Er2 La1 Rb3 Te6 (space group C2/m, No. 12)
functional: r2SCAN+rVV10
distance to the next valence band: 0.00 eV

AlPS4 (space group I222)
functional: r2SCAN+rVV10
distance to the next valence band: 0.82 eV

Ga2 I8 Pd1 (space group C2/m, No. 12)
functional: r2SCAN+rVV10
distance to the next valence band: 0.09 eV

Cd3(CO3)(SeO3)(OH)2 (space group Pnma, No. 62)
functional: r2SCAN+rVV10
distance to the next valence band: 0.00 eV

Ca2 N2 O11 Ti6 (space group Cm, No. 8)
functional: r²SCAN
distance to the next valence band: 0.35 eV

Na3 Sb1 Tb2 Te6 (space group C2/m, No. 12)
functional: r2SCAN+rVV10
distance to the next valence band: 0.13 eV

Ag1 Ni1 S3 Sb1 (space group P2_12_12_1, No. 19)
functional: r²SCAN
distance to the next valence band: 0.00 eV

BaSnS2 (space group P21/m)
functional: r2SCAN+rVV10
distance to the next valence band: 0.11 eV

Cs2TeO4 (space group Pnma)
functional: r²SCAN
distance to the next valence band: 0.00 eV

Ga1 Ir2 Nb2 Sb1 (space group I-42d, No. 122)
functional: r²SCAN
distance to the next valence band: 0.00 eV

Cd1 Cl4 Na2 (space group Pbam, No. 55)
functional: r²SCAN
distance to the next valence band: 0.00 eV

C8H5ClN2O6 (space group P-1, No. 2)
functional: r2SCAN+rVV10
distance to the next valence band: 0.00 eV

As2 Ba4 O1 (space group Cmce, No. 64)
functional: r2SCAN+rVV10
distance to the next valence band: 0.03 eV

Ga1 S2 Sc1 (space group P6_3/mmc, No. 194)
functional: r²SCAN
distance to the next valence band: 1.52 eV

La1 O6 Pa1 Sr2 (space group P2_1/c, No. 14)
functional: r²SCAN
distance to the next valence band: 0.00 eV

Ba1 Ge1 Li2 S4 (space group I-42m, No. 121)
functional: r²SCAN
distance to the next valence band: 0.31 eV

K2 Li1 O4 V1 (space group Cmc2_1, No. 36)
functional: r²SCAN
distance to the next valence band: 0.00 eV

Na2CeAg2S4 (space group C2/m)
functional: r²SCAN
distance to the next valence band: 0.26 eV

Ba1 K1 O4 P1 (space group Pnma, No. 62)
functional: r²SCAN
distance to the next valence band: 0.00 eV

Cl7 Cu7 P12 S9 (space group P6_3mc, No. 186)
functional: r²SCAN
distance to the next valence band: 0.00 eV

Ba1 O8 Si2 U1 (space group Cmcm, No. 63)
functional: r²SCAN
distance to the next valence band: 0.00 eV

Rb3CaPb2Br9 (space group P-3m1)
functional: r2SCAN+rVV10
distance to the next valence band: 0.93 eV

Cl5 Pb1 Rb3 (space group Pnma, No. 62)
functional: r2SCAN+rVV10
distance to the next valence band: 0.00 eV

In2Nb3Cl9 (space group C2/m)
functional: r²SCAN
distance to the next valence band: 0.94 eV

O9 Sc2 Se3 (space group P6_3/m, No. 176)
functional: r²SCAN
distance to the next valence band: 0.00 eV

CaAl2Si6O16·5H2O (space group P2_1, No. 4)
functional: r²SCAN
distance to the next valence band: 0.00 eV

CsInSnBr6 (space group P312)
functional: r2SCAN+rVV10
distance to the next valence band: 1.13 eV

Zr2N2S (space group P-3m1)
functional: r²SCAN
distance to the next valence band: 0.91 eV

Dy1 I1 Li2 O6 (space group R-3, No. 148)
functional: r²SCAN
distance to the next valence band: 0.00 eV

C11H9ClN2O2 (space group P-1)
functional: r2SCAN+rVV10
distance to the next valence band: 0.01 eV

C10H6O4N4 (space group Fmmm, No. 69)
functional: r2SCAN+rVV10
distance to the next valence band: 0.25 eV

Ge2P2S6 (space group P21/c)
functional: r²SCAN
distance to the next valence band: 0.17 eV